At the BEEF-vdW on rev-vdW-DF2 geometries level, an ordered monolayer of the thiol C7H8S (R-SH → RS* + ½ H2, R = benzyl) on clean W(110) single-crystal surface (remark: not checked against measurements; a small difference, which magnifies errors) shows a differential reaction energy per molecule from 3.54 to 4.04 molecules/nm² (negative = favorable) of 0.3 eV and a differential reaction energy per molecule from 4.04 to 4.72 molecules/nm² (negative = favorable) of -3.7 eV. At the optB88-vdW on rev-vdW-DF2 geometries level, an ordered monolayer of the alcohol C12H26O (R-OH → RO* + H*, R = dodecyl, H* on a surface anion) on adsorbate-free monoclinic ZrO<sub>2</sub>(001) surface (remark: not checked against measurements; the surface may rebuild to a lower form; a small difference, which magnifies errors; at one density or more, includes a rearrangement of the surface) shows a differential reaction energy per molecule from 2.48 to 3.73 molecules/nm² (negative = favorable) of -3.4 eV.